{"compound": "Ge₃SSe₄Sn₂", "space_group": "R3m, #160", "method": "PET-OMat-S (machine-learned potential)", "elastic constant C44 [GPa]": 24.66, "Poisson's ratio (Hill average)": 0.266, "longitudinal speed of sound in a polycrystal [km/s]": 3.310, "transverse speed of sound in a polycrystal [km/s]": 1.870, "elastic Debye temperature [K]": 211.6}
{"compound": "Ca₃N₃Nb", "space_group": "Cmcm, #63", "method": "PET-OMat-S (machine-learned potential)", "lowest optical phonon at the zone centre (negative if imaginary) [cm⁻¹]": 41.54, "mean lattice thermal conductivity at 300 K [W/(m K)]": 5.921, "mean lattice thermal conductivity at 300 K with a single isotope of each element [W/(m K)]": 5.958}